DFT (r2SCAN) predicts that ordered Hf0.5Ti1.5SiC3 [No. 156] has a cell length a of 3.286 Å and a c-axis length of 16.19 Å.